Simulation summary

Mg2CrWO6 (P21/c) by r2SCAN+U -> volume 10.1 Å³/atom
Zr4Ti2Zn3C3 (C2/c) by DFT (r2SCAN) -> resistivity times mean free path along worst axis 48.6 ×10⁻¹⁶ Ω m²